diamond cubic Si in Fd3̄m, #227, Al-Fe pair (Al_Si–Feᵢ), charge +1, spin 2, about Cs symmetry, nucleus: Si with 4 Si at 2.34 to 2.41 Å and 1 Fe at 2.47 Å, 2.47 Å from the atom with the most spin, mean of 2 alike
functional: HSE06 hybrid DFT
net spin on the atom (in its Voronoi cell): 0.038 electrons
net s spin on the atom (in its PAW sphere): -0.001 electrons
net p spin on the atom (in its PAW sphere): 0.012 electrons
net d spin on the atom (in its PAW sphere): 0.004 electrons